First-principles data

When Al3BSb4 (R3m) is calculated with TASK, the calculated band gap is 0.0 eV.
When AlPO4 (P2_1) (biaxially strained by -1.2% in the (001) plane) is calculated with r2SCAN meta-GGA, the calculated band gap is 6.3 eV. As measured, unstrained AlPO4 (phase not stated) has an optical gap of 8.1 eV.
We ran DFT-LDA on MgBeCd4Se2Te4 (C2) (+1% uniaxial strain along [010]) and found that its calculated band gap is 0.7 eV.
When ZnSi (Pnma) (constrained to the MgSi lattice) is calculated with BLYP, the calculated band gap is 0.0 eV.
When MoPt2-type VNi2 is calculated with r2SCAN-L, the calculated band gap is 0.0 eV.
We ran r2SCAN+SOC on RbAu5 (P6/mmm) and found that its calculated band gap is 0.0 eV.
When Li2PbGeS3Se (Cm) is calculated with HSE06 hybrid DFT, the calculated band gap is 2.8 eV.
When Mg5ZnS2Se2Te2 (P1) is calculated with r2SCAN meta-GGA, the calculated band gap is 2.3 eV.